Calculated properties

formula & case & method & remark & result \\
\hline
amorphous In-Ga-Zn oxide (In:Ga:Zn = 5:1:3) & O atom (bonded to 3 In and 1 Zn; 3.70 Å from the defect) at interstitial H (charge +1; as a hydroxyl; nearest metals In at 2.3 Å, In at 2.5 Å, In at 2.6 Å, Ga at 2.6 Å and In at 3.2 Å) & r²SCAN & not checked against measurements; a learned potential made the glass; without the cell's charged background, about 0.2 eV higher per unit of positive charge; with the core hole its sign may differ & initial-state O 1s core-level binding energy shift relative to the O average in the defect-free film 0.21 eV; initial-state oxygen 1s core-electron binding energy minus that of the same atom without the defect 0.23 eV \\
wz-AlN with a cation-site In concentration of 25% & unstressed, disorder represented by a single Al$_{36}$In$_{12}$N$_{48}$ quasirandom cell & r2SCAN+rVV10 & - & density ρ 4.549 g cm⁻³; effective polar-mode frequency perpendicular to the c-axis 608 1/cm; ω$_{eff}$,∥ of the polar phonons (∥ c) 563 1/cm \\
elementary step Al(CH$_{3}$)ClI* + * → AlClI* + CH$_{3}$* on Al-terminated Al$_{3}$Ta(110) & - & harmonic transition-state theory on RPBE//rev-vdW-DF2 & the saddle has no imaginary mode on a rigid slab & log10 k$_{f}$(200 °C) in s⁻¹ 4.6; log10 k$_{f}$(300 °C) in s⁻¹ 6.0; log10 k$_{f}$(400 °C) in s⁻¹ 6.9; log10(k$_{rev}$/s⁻¹) at 300 °C, per site at unit coverages 9.1; log10 of the reaction probability per gas-surface collision at 300 °C -1.9 \\
gas-phase reaction WCl5 + cyclo[NHSiH2NHSiH2] → W(cyclo[NSiH2NHSiH2])Cl4 + HCl & second reactant: a molecular model of a silazane ring of two Si; surface modeled: silicon nitride & PBE0-D3(BJ)//ωB97X-D3(BJ) & not checked against measurements; a structure keeps a stray imaginary mode; strong spin-orbit coupling is left out & enthalpy of the doublet transition state relative to the separated reactants at 298 K -24.7 kJ/mol \\
β-Ga$_{2}$O$_{3}$ & $\mathrm{Ca_{Ga}}$, 4i site, CN = 6 (O), mean d = 2.00 Å & r²SCAN & - & net atomic charge of Ca from Bader analysis, defect charge state -1 1.56 e \\
F on O's site in amorphous InGaZnO4 of low density (5.53 g/cm³) & at an O site originally bonded to Ga at 1.83 Å, Zn at 1.98 Å, In at 2.16 Å, Zn at 2.49 Å & DD-PBE0 & a learned potential made the glass; not checked against measurements; one site in one model & (+/-) defect level below the bottom of the conduction band -0.24 eV \\
the gas-phase dissociative ionization e⁻ + WOCl3 → WOCl2 + Cl⁺ + 2 e⁻ & - & CCSD(T)//ωB97X-D3(BJ) & not checked against measurements; some of this molecule's thresholds have a large triples correction; a ground state's spin is unsure & thermochemical threshold E$_{th}$(0 K) 16.62 eV \\
gas-phase dissociative electron attachment e⁻ + TiMe3 → TiMe2⁻ + CH3 & - & PBE0-D3(BJ)//ωB97X-D3(BJ) & not checked against measurements & thermochemical threshold E$_{th}$(0 K) 2.21 eV \\